Within r2SCAN meta-GGA, Si on Zr's site next to interstitial H in monoclinic ZrO2 in P21/c (charge +1, C1 symmetry, local vibrational mode: the 5th highest of 6, mainly a stretch of O-Si) is found to have a share of the mode's kinetic energy (on an O 1.65 Å from the defect's Si) of 0.42, a share of the mode's kinetic energy (on the defect's Si) of 0.39, a share of the mode's kinetic energy (on an O 1.69 Å from the defect's Si) of 0.06 and a share of the mode's kinetic energy (on an O 1.64 Å from the defect's Si) of 0.03.

Within scalar-relativistic MP2, an isolated pair of neutral Al and Mn atoms (lowest electronic state found, relative to the separate atoms) (remark: not checked against measurements) is found to have an interaction energy (1.2 Å apart) of 24.42 eV, an interaction energy (1.3 Å apart) of 15.96 eV, an interaction energy (1.4 Å apart) of 10.53 eV, an interaction energy (1.5 Å apart) of 8.634 eV, an interaction energy (1.6 Å apart) of 6.268 eV and an interaction energy (1.8 Å apart) of 3.322 eV.